DFT results

DFT (r2SCAN) predicts that the BaCuAs (001) surface in P2$_1$3 (16.5-Å-thick slab) has an ionization energy of 2.86 eV.
rVV10 gives Al substituting for Se (site 2 of 3) in ZrSe3 in P21/m (1 in 24) a DOS near E$_F$ (about ±0.4 eV) of 0.196 states/eV per atom.
MS-B86bl gives Co$_2$PtCu$_2$ in Immm a DOS near E$_F$ (about ±0.2 eV) of 0.810 states/eV per atom, a DOS spin polarization near E$_F$ of -55.98 % and a largest single-site spin moment (m$_{max}$) of 1.890 Bohr magnetons.
r2SCAN+rVV10 predicts that MoMnInC in P$\bar{3}$m1 has a DOS near E$_F$ (about ±0.4 eV) of 0.437 states/eV per atom, a DOS spin polarization near E$_F$ of -16.39 % and a largest single-site spin moment (m$_{max}$) of 2.568 Bohr magnetons.